First-principles data

The reaction AcOH → C2H3O2* + H* (by C-H scission; AcOH = acetic acid) on clean (110) facet of Mo (1.12 nm² supercell) was studied in r2SCAN+rVV10 (remark: not checked against measurements), where its reaction energy (from the separated reactants to the adsorbed products, with the surface annealed) equals -2.20 eV.

An isolated [100] wire in vacuum, 0.43 nm in diameter, of Ru₂Si in No. 62 (6-atom Ru₄Si₂ repeat unit, axial transport at 300 K) was studied in r²SCAN (remark: not checked against measurements; magnetic here, unlike the bulk, perhaps spuriously), where its ballistic conductance (Fermi level shifted by -0.2 eV) equals 2.16 G₀, its ballistic conductance (Fermi level shifted by -0.1 eV) equals 1.54 G₀, its ballistic conductance (Fermi level shifted by +0.1 eV) equals 1.12 G₀ and its ballistic conductance (Fermi level shifted by +0.2 eV) equals 1.06 G₀.

An unsupported 3.07-nm-thick nanosheet with (111) faces, made of Al₃Sc in No. 221 (13 atomic layers thick, top surface covered by an ordered nitrogen overlayer at 3.5 atoms nm⁻²) was studied in RPBE on rescaled r2SCAN geometries (remark: not checked against measurements), where its adsorption energy per N atom (against ½ N2, negative if bound, without zero-point energy) equals -0.92 eV.

The reaction C-H* + RuO4 → C-(RuO4·H)* at a full inhibitor layer of butanoic acid (bound by nPrCOOH + OH* → C4H7O2* + H2O; 0.7 per nm²) on methylated amorphous SiO2 (a model of SiOCH), with 2.8 Si-CH3 and 1.4 OH per nm² (1.45 nm² cell, gas at 10 Pa) was studied in transition-state theory on r2SCAN+rVV10 (remark: not checked against measurements; one patch of a glass that a learned potential made; the slab may have a lower form; with estimated vibrations), where its log10 of the net rate per site in s⁻¹, ignoring competing reactions (150 °C) equals -9.1, its log10 of the net rate per site in s⁻¹, ignoring competing reactions (250 °C) equals -7.3 and its log10 of the net rate per site in s⁻¹, ignoring competing reactions (350 °C) equals -6.6.

Within r2SCAN+rVV10, tetragonal (P42/nmc) Hf0.5Zr0.5O2 with Y on 12.5% of the cation sites and Nb on 12.5% of the cation sites (stress-free, one quasi-random Hf12Zr12Y4Nb4O64 cell) is found to have a mean Bader charge of Y of 2.27 e, a mean Bader charge of Hf of 2.74 e, a mean Bader charge of Zr of 2.70 e, a mean Bader charge of Nb of 2.84 e and a mean Bader charge of O of -1.34 e.

Y in place of Hf paired with a vacancy of O at the head-to-tail 90° domain wall on (011) in polar orthorhombic (Pca21) Hf0.5Zr0.5O2 (a twin that exchanges b and c, by the operation (a,c,b), cations ordered in planes that alternate along a, charge +1, defect at (0, 0, 0) and (0.25, -0.25, -0.25) of the non-polar parent's cell, 3-fold O site, one defect per 75 Å² of wall, wall moving with oxygen staying in its cation tetrahedron) was studied in r2SCAN+rVV10 (remark: not checked against measurements), where its barrier for the same area of wall without the defect equals 0.067 eV.

Within transition-state theory on optB88-vdW//r2SCAN+rVV10, the reaction 2 C6H5S* → (C6H5S)2 at a full inhibitor layer of benzenethiol (bound by PhSH → C6H5S* + ½ H2; 5.4 per nm²) on bare Cu(111) (1.48 nm² cell) (remark: r2SCAN+rVV10 missed its lab check on layers' densities and losses; from a constrained structure, not a true saddle; with estimated vibrations) is found to have a Arrhenius activation energy of the forward reaction (250 °C) of 1.61 eV and a log10 of the rate constant of the forward reaction in s⁻¹ (250 °C) of -2.0.

yttrium-doped wurtzite Al₀.₈₃Sc₀.₁₇N (8.33% of cation sites) (zero pressure, one Al₃₆Sc₈Y₄N₄₈ SQS, single-domain state) was studied in DFT-LDA (remark: not checked against measurements), where its piezoelectric constant e33 equals 2.39 C/m², its piezoelectric constant e31 equals -0.79 C/m², its piezoelectric constant e15 equals -0.34 C/m² and its piezoelectric constant e31,f of a clamped film equals -2.14 C/m².

Within rev-vdW-DF2//r2SCAN+rVV10, the reaction SiH4(g) → SiH3* + H* (dissociative adsorption) at the two atoms of one dimer (bare Si and bare Si) on Si₀.₅Ge₀.₅ (001) surface, 2×1 reconstruction, no adsorbates (2.46 nm² surface cell) (remark: r2SCAN+rVV10 missed its lab check on barriers; one random arrangement of the alloy) is found to have an activation barrier (from the adsorbed state) of 0.48 eV, a transition-state energy (relative to the separated reactants) of 0.04 eV, a reverse barrier of 1.96 eV and an overall barrier (largest rise from any state to a later one) of 0.48 eV.

Within optB88-vdW//rev-vdW-DF2, decomposition of adsorbed CHOH to adsorbed CH and adsorbed OH on the Rh(111) surface (remark: not checked against measurements) is found to have a reaction energy (each species adsorbed separately) of -0.60 eV.

Within r²SCAN, Si3N4 in P63/m (β-Si3N4-type structure, in shear on (11-20) along [0001], other stresses relaxed) is found to have a strain energy (at 1.4% shear strain) of 0.7 meV/atom, a strain energy (at 3.5% shear strain) of 4.4 meV/atom, a strain energy (at 7% shear strain) of 17.4 meV/atom, a strain energy (at 10.5% shear strain) of 38.7 meV/atom, a strain energy (at 14% shear strain) of 68.1 meV/atom and a strain energy (at 17.5% shear strain) of 105.0 meV/atom.

Within HISS, a vacancy of O in Si2N2O in Cmc21 (net spin 0 μB at charge 0 and 1 μB at charge -1) (remark: such barriers missed their lab check, and real ones can be far lower) is found to have a classical capture barrier from the configuration-coordinate curves (electron capture at charge 0) of 0.00 eV and a Marcus capture barrier (electron capture at charge 0) of 0.00 eV.

Within scalar-relativistic r2SCAN, a two-atom system of uncharged Sc and Mn in free space (lowest electronic state identified) is found to have a highest occupied orbital energy (1.8 Å apart) of -3.29 eV and a highest occupied orbital energy (2 Å apart) of -3.00 eV.

aqueous-phase [Ga(CN)(H₂O)₅]2+ (octahedral, singlet, ligand bound by 1 C; ligand, in any protonation state: cyanide) was studied in B3LYP-D4/C-PCM with 12 explicit outer waters, where its mean bond length from Ga to the ligand's C equals 2.054 Å, its mean bond length from Ga to water equals 2.022 Å, its number of hydrogen bonds donated to the outer waters equals 10 and its number of hydrogen bonds accepted from the outer waters equals 2.

Within HSE06 on r2SCAN geometries, an O atom (neighbours Ga at 1.89 Å (which has 4 O), Ga at 1.91 Å (4 O), In at 2.17 Å (5 O); 3.03 Å from the defect) at an O vacancy (charge +1; the missing O was bonded to 3 In; nearest metals In at 1.8 Å, In at 2.1 Å, In at 2.3 Å, In at 3.1 Å and Ga at 3.3 Å) in a-InGaZnO (In:Ga:Zn = 2:1:1) (remark: a learned potential made the glass; it may ionize in a larger cell; this form is never the stable one in HSE06) is found to have a net s spin on the atom (in its PAW sphere) of 0.011 electrons and a net p spin on the atom (in its PAW sphere) of 0.046 electrons.

Within CCSD(T)//ωB97X-D3(BJ), CF₂⁻ formation through loss of neutral CHF in DEA to gaseous C₂HF₃ (parent molecule: trifluoroethylene) (remark: not checked against measurements) is found to have a thermochemical threshold energy at 0 K of 4.39 eV.

a two-atom system of uncharged Rb and Te in free space (head-on approach along the lowest potential curve found, at the stated c.m. energy) was studied in scalar-relativistic MP2 (remark: not checked against measurements), where its distance of closest approach (at 1000 eV) equals 0.696 Å and its distance of closest approach (at 3000 eV) equals 0.4878 Å.

An In atom (bonded to 4 O and 1 H; to 5 O without the defect; 1.86 Å from the defect) at interstitial H (charge -1; as H on metal; nearest metals In at 1.8 Å, In at 1.9 Å, Ga at 3.1 Å, In at 3.2 Å and In at 3.4 Å) in amorphous In-Ga oxide (In:Ga = 3:1) was studied in r²SCAN (remark: such values missed their lab check, which had only other elements; a learned potential made the glass; usually not the lowest form at this charge; includes a lasting rearrangement of the glass), where its quadrupole coupling C_Q of ¹¹⁵In equals -153 MHz and its field-gradient asymmetry η equals 0.69.

An O atom (bonded to 1 In and 2 Ga; to 2 In and 1 Ga without the defect; 2.70 Å from the defect) at interstitial H (charge -1; as a hydroxyl; nearest metals Zn at 2.4 Å, Ga at 2.4 Å, Ga at 2.8 Å, Ga at 3.4 Å and Ga at 3.6 Å) in amorphous InGaZnO₄ cooled from the melt at 270 K/ps was studied in r²SCAN (remark: not checked against measurements; a learned potential made the glass; metals trap two of the electrons, and in HSE06 such forms are almost never as stable as charge +1; includes a lasting rearrangement of the glass; without the cell's charged background, about 0.2 eV higher per unit of positive charge; with the core hole its sign may differ), where its initial-state O 1s binding-energy shift (relative to its element's mean in the defect-free film) equals -0.51 eV and its initial-state O 1s binding-energy shift (relative to the same atom without the defect) equals -0.48 eV.

the aqueous cleavage of the Si-O bond of SiF2-O in the ring SiF2O(SiH2O)4 (a cluster model of SiO2) by OH⁻ (1 M etchant, 3 more waters treated explicitly, associative channel) was studied in r2SCAN-D4/SMD//B3LYP-D4 (remark: this method missed its lab check; no saddle was found, so a constrained structure stands in for it), where its Gibbs energy of the first transition state relative to the separated reactants (Si-O forms and H transfer, 25 °C) equals 33.2 kJ/mol.

Within B2GP-PLYP-D3(BJ)//ωB97X-D3(BJ), the gas-phase dissociative ionization e⁻ + CuCl(thf) → CuCl⁺ + THF + 2 e⁻ (thf: tetrahydrofuran) (remark: not checked against measurements) is found to have a thermochemical threshold energy at 0 K of 11.67 eV.

Within LAK on r2SCAN geometries, a Zn atom (bonded to 5 O; 3.38 Å from the defect) at an O vacancy (charge +2; the missing O was bonded to 3 In and 2 Zn; nearest metals Zn at 2.2 Å, In at 2.4 Å, In at 2.4 Å, Zn at 2.4 Å and In at 2.6 Å) in amorphous indium zinc oxide with an atomic In:Zn ratio of 1:2 (remark: such values missed their lab check; a learned potential made the glass) is found to have a quadrupole coupling C_Q of ⁶⁷Zn of 17.1 MHz.

the transition state of the gas-phase ligand exchange AlF3 + SiCl4 → AlClF2 + SiCl3F (singlet path) was studied in ωB97X-D3(BJ), where its Al-F distance (breaking bond) equals 1.80 Å, its Al-F Mayer bond order (breaking bond) equals 0.60, its Si-Cl distance (breaking bond) equals 2.41 Å, its Si-Cl Mayer bond order (breaking bond) equals 0.60, its Al-Cl distance (forming bond) equals 2.19 Å and its Al-Cl Mayer bond order (forming bond) equals 0.78.

The Fe_Al defect in α-Al₂O₃ (charge +1, spin 1, about C1 symmetry, nucleus: Fe with 6 O at 1.84 to 1.92 Å, part of the defect and with the most spin) was studied in DD-PBE0 on HSE06 geometries, where its net spin on the atom (in its Voronoi cell) equals 2.076 electrons.

Within rev-vdW-DF2, Ag_Co in CoSi(100) (Co/Si-terminated, site depth 3.0 Å) (remark: this method missed its lab check on pure metals; the clean slab may be magnetic) is found to have a substitution energy (Ag taken from solid Ag, Co returned to ferromagnetic solid Co) of 2.56 eV.

the Si–C bond-breaking reaction between H2O and the organosilicate low-k model compound Si(CH₃)₂(OH)-CH₃ in the aqueous phase (3 further explicit waters, in pure water, dissociative path) was studied in ωB97M-V/SMD//B3LYP-D4 (remark: this method missed its lab check), where its Gibbs energy barrier at 25 °C (largest rise from the reactants or any minimum reached first) equals 205.7 kJ/mol and its log10 of the Eyring rate per bond in s⁻¹ (25 °C, in pure water) equals -23.2.

an O vacancy in amorphous In-Ga-Zn oxide (In:Ga:Zn = 1:3:6) (154-atom sample no. 2) was studied in r²SCAN (remark: a learned potential made the glass; not checked against measurements), where its mean energy over all O sites, relative to the most stable form found (charge +2, each only locally relaxed) equals 1.70 eV and its standard deviation of the energy over all O sites (charge +2, each only locally relaxed) equals 0.69 eV.

Within ωB97M-V/SMD//B3LYP-D4, the aqueous cleavage of the Si-O bond of Si(CH3)3-OSi(OH)3 (a cluster model of a silylated oxide or low-k film) by OH⁻ with N(CH3)4⁺ (reactants plus 3 explicit H2O, preformed etchant complex conc. 1 M, associative mechanism) (remark: this method missed its lab check) is found to have a Gibbs energy barrier at 25 °C (largest rise from the reactants or any minimum reached first) of 84.1 kJ/mol and a log10 of the Eyring rate per bond in s⁻¹ (25 °C, 1 mol/L of preassociated etchant) of -1.9.

Ga-doped zinc-blende Al₀.₆₇Sc₀.₃₃N (50% of cations replaced) (relaxed lattice parameters and positions (zero stress), one Ga₂₄Sc₁₆Al₈N₄₈ SQS, no configurational averaging) was studied in HSE06 on r2SCAN+rVV10 geometries (remark: not checked against measurements), where its energy relative to the wurtzite phase equals 72.8 meV per formula unit.

wurtzite-type GaN with zinc substituted on 4.17% and niobium on 2.08% of the cation sites (stress-free, single Ga₄₅Zn₂NbN₄₈ special quasirandom structure, collective polarization reversal through the hexagonal-BN-like intermediate) was studied in DFT-LDA (remark: the same calculation in r2SCAN+rVV10 missed its lab check; real films switch at far lower fields), where its intrinsic coercive field from the path's steepest slope (forward) equals 36.7 MV/cm and its intrinsic coercive field from the path's steepest slope (backward) equals 36.8 MV/cm.

One Si atom replacing C at a (6,2) stacking fault (double Shockley type) on the (0001) plane of SiC in No. 186 (4H, Zhdanov notation read toward the Si face, charge state 0, relative to the same defect on the bulk cubic site) was studied in PBEsol on rescaled r2SCAN geometries (VASP) (remark: not checked against measurements), where its site energy (0.9 Å from the fault's middle towards the cation face, in cubic stacking) equals 0.033 eV, its site energy (1.6 Å from the fault's middle towards the anion face, in cubic stacking) equals 0.032 eV and its site energy (4.1 Å from the fault's middle towards the anion face, in cubic stacking) equals 0.022 eV.

Within binary-encounter-Bethe (BEB) theory on Hartree-Fock orbitals with an ωB97M-V threshold, gaseous RhClBr2 (name: dibromochlororhodium) (remark: not checked against measurements; Hartree-Fock's electronic state may differ from DFT's; a ground state's spin is unsure) is found to have a total electron-impact ionization cross section at 70 eV of 15.1 Å², a total electron-impact ionization cross section at 100 eV of 14.5 Å², a total electron-impact ionization cross section at 200 eV of 11.4 Å², a total electron-impact ionization cross section at 500 eV of 6.65 Å² and a total electron-impact ionization cross section at 1000 eV of 4.02 Å².